{"formula": "a-Ga-Zn-O (cation ratio Ga:Zn = 1:2)", "case": "H on metal at an O vacancy holding one H (charge +1)", "xc": "LAK on r²SCAN geometries", "remark": "such values missed their lab check, which had only other elements; a learned potential made the glass; some sites include a lasting rearrangement of the glass", "²H C_Q magnitude (mean of 21 sites) [MHz]": 0.068, "lower end of the range of ²H C_Q magnitudes at 21 sites [MHz]": 0.038, "maximum magnitude of the ²H quadrupolar coupling constant C_Q over 21 sites [MHz]": 0.092, "1σ variation over 21 sites in the unsigned ²H NMR quadrupolar coupling C_Q [MHz]": 0.013, "mean absolute value of C_Q(H-2) over the 13 sites bonded to 1 Ga plus 1 Zn [MHz]": 0.069, "²H quadrupole coupling constant magnitude C_Q averaged over the 5 sites where the ²H bonds to 2 Zn [MHz]": 0.056}
{"formula": "a-In-Zn-O (cation ratio In:Zn = 1:3)", "case": "hydroxyl's H at interstitial H (charge -1; with two electrons trapped on metals)", "xc": "HSE06 on r²SCAN geometries", "remark": "such values missed their lab check, which had only other elements; a learned potential made the glass; most sites may ionize in a larger cell; most sites include a lasting rearrangement of the glass; most sites are probably less stable than at charge +1", "size of the quadrupole coupling C_Q of ²H, mean over the 7 sites where its O is bonded to 3 Zn [MHz]": 0.236}